Simulation summary

## one added water molecule (whole or as two hydroxyls) in amorphous InGaZnO4 (cooled at 3 K/ps), at a site beside a void where it rests at charge 0 as two hydroxyls, with O bonded to Zn at 2.17 Å, In at 2.21 Å, Ga at 2.31 Å, and O bonded to Ga at 1.99 Å, In at 2.15 Å
DFT (r2SCAN) results
remark: a learned potential made the glass; not checked against measurements, and a related check on crystals missed; one site in one model
energy as two hydroxyls less that as the whole molecule: -0.37 eV